Simulation summary

| Formula | Space group | Case | Theory | Remark | Result |
|---|---|---|---|---|---|
| C54 TiSi2 | Fddd | Sn migration by the vacancy mechanism, path: the lowest for long-range travel along one line, on Ti's site, paired with a vacancy of Ti | r²SCAN | not checked against measurements | migration barrier 4.08 eV |
| β-Ga2O3 | C2/m | Ar migration by the interstitial mechanism, path: the lowest for long-range travel along one line, charge 0 | r²SCAN | not checked against measurements | migration barrier 0.32 eV; migration volume (positive if pressure raises the barrier) 0.3 Å³; slope of the migration barrier with tensile biaxial strain in the (001) plane -7 meV/%; slope of the migration barrier with tensile strain under uniaxial stress along [100] 7 meV/% |
| diffusion of the Ni vacancy along the Σ5 (310)[001] symmetric tilt grain boundary in CsCl-type NiAl | - | - | r²SCAN | not checked against measurements | migration barrier (along [001]) 1.31 eV; migration barrier (along [1-30]) 2.36 eV; migration barrier in the easiest direction minus the bulk's -1.48 eV; migration barrier in the easiest direction minus the bulk's, plus the segregation energy -1.55 eV |
| InGaZnO4 (indium gallium zinc oxide) | No. 10 | N_i diffusion, with its cations ordered, path: the lowest for long-range travel along one line, charge -1 | HSE | not checked against measurements | migration barrier 1.36 eV |
| NiSi | Pnma | Ti migration by the interstitial mechanism, axes b < a < c | RPBE on r2SCAN geometries | not checked against measurements | migration barrier (along [010]) 2.17 eV; migration barrier (within the (001) plane) 2.19 eV; migration barrier (in all three dimensions) 2.23 eV; solution energy at the highest saddle (against bulk Ti) 3.78 eV; energy of the true interstitial above the lowest form, where it takes a host atom's site 1.31 eV; migration barrier as a true interstitial, never resting on a host atom's site 0.90 eV |
| MoC (molybdenum monocarbide) | No. 187 | Co_i diffusion | HSE06 on r2SCAN geometries | not checked against measurements; a hybrid on so coarse a k-mesh is unreliable in a metal | migration barrier (within the (001) plane) 1.76 eV |
| WC | P-6m2 | Ru migration by the vacancy mechanism, on W's site, paired with a vacancy of W | r²SCAN | not checked against measurements; activation energies built on it missed their lab check | migration barrier (within the (001) plane) 4.23 eV; upper bound on the migration barrier (in all three dimensions) 4.28 eV; top of the highest hop in which the guest moves (above the lowest guest-vacancy pair) 4.23 eV |
| diffusion of the Al self-interstitial along the Σ9 (221)[1-10] symmetric tilt grain boundary in CsCl-type RuAl | - | - | r²SCAN | not checked against measurements; a path might leave an antisite behind; may depend on the cell's width | migration barrier (along [1-10]) 2.71 eV |